Calculated properties

Crystal	System	Functional	Remark	Quadrupole coupling C_Q of ¹⁷O [MHz]
low-density amorphous structure of InGaZnO$_4$ at 5.53 grams per cubic centimetre	O atom (bonded to 1 In, 1 Ga and 2 Zn; 3.91 Å from the defect) at an O vacancy holding one H (charge -1; as H on metal; the missing O was bonded to 2 In and 1 Ga; nearest metals In at 1.9 Å, Ga at 1.9 Å, In at 2.1 Å, Zn at 3.9 Å and Zn at 3.9 Å)	LAK on r2SCAN geometries	such values missed their lab check; a learned potential made the glass; metals trap two of the electrons, and in HSE06 such forms are almost never as stable as charge +1; the sign means little, as η is near 1	-2.86